Calculated properties

1. MgPdTe [F-43m], temperature: 300: GGA-PBEsol (remark: without scattering by electrons; metallic, and in good metals electrons carry most of the heat; the lattice part leaves out scattering by electrons, so may be too high) lattice thermal conductivity along the most conductive direction at 300 K from the Boltzmann transport equation with PBEsol 5.91 W/mK, average κL at 300 K without isotope scattering (PBEsol, phonon BTE) 6.02 W/mK, κL along a at 300 K (PBEsol, phonon BTE) 5.91 W/mK, κph,b (300 K, PBEsol BTE) 5.91 W/mK, PBEsol phonon thermal conductivity in the c direction at 300 K from the Boltzmann transport equation 5.91 W/mK